crystal & space group & system & functional & work function [eV] \\
\hline
(1 1 0)-oriented tetragonal Nb5Ru3 surface & P4/mmm, No. 123 & 9.0 Å slab & r2SCAN+SOC & 4.21 \\